Computed values

formula, case, theory, remark, "infrared intensity I⊥ (per cell, field perpendicular to the surface plane) [km/mol]"
amorphous SiO₂ slab bearing 4.1 OH per square nanometer of surface, "band of the O-H stretch of hydrogen-bonded OH bonded to Si (the higher in wavenumber of 2 such; one mode per cell) at the reacting site after the step O-H* + O-Hf(C5H5)(NMe2)2* → (O)2Hf(C5H5)(NMe2)* + HNMe2 (earlier: HfCp(NMe2)3 binds at O-H and loses NMe2 as HNMe2), 1.5 nm² cell", r2SCAN+rVV10, "not checked against measurements; one small patch, and a learned potential made the glass; the product may have lower forms", 15
clean Si(111)-2×2 with adatoms, "band of the symmetric Si-H stretch of SiH3 bonded to Si (2 modes per cell) at the reacting site after the step Si2H6(g) → SiH3* + SiH3* (at an adatom and the nearest rest atom (bare Si and bare Si)), 1.5 nm² cell", PBEsol, not checked against measurements; the product may have lower forms, 47